DFT results

| Formula | Space group | Functional | Total magnetic moment per atom [Bohr magnetons per atom] |
|---|---|---|---|
| trigonal CsCu3O2 | P-3m1 | DFT (r2SCAN) | 0.00 |